{"compound": "ScAgP₂S₆", "space_group": "P-31c", "system": "2D sheet, 2-layer stack", "method": "HSE06 hybrid DFT", "calculated lowest direct band-gap energy E_dir [eV]": 3.025}
{"compound": "SrCaTi₂O₆", "space_group": "I-42m", "system": "neutral O vacancy defect (site 2 of 2), supercell size: 40 atoms", "method": "r2SCAN meta-GGA", "remark": "doubtful: the moment doesn't fit the electron count, so bands are partly filled on this k-mesh", "calculated maximum bandgap in the neighbourhood of the Fermi energy [eV]": 2.635, "calculated E_LUMO − E_HOMO [eV]": 0.000}